Formula, Symmetry, Functional, Atomic volume [Å^3/atom]
Sr2Ga3Ge, Pmm2, AM05, 24.7